{"formula": "monoclinic hafnium oxide", "case": "F_i center, overall spin moment 2 μB when the defect charge is +1, 1 μB when it is 0, metastable arrangement when it is +1", "xc": "HISS", "remark": "the same atoms are lower as another defect; the host also self-traps holes; from an extrapolated curve; such barriers missed their lab check, and real ones can be far lower", "height of the crossing point above the initial-state minimum in the configuration coordinate diagram, hole capture at q = 0 [eV]": 0.05, "Marcus-theory energy barrier to hole capture, initial charge 0 [eV]": 0.05}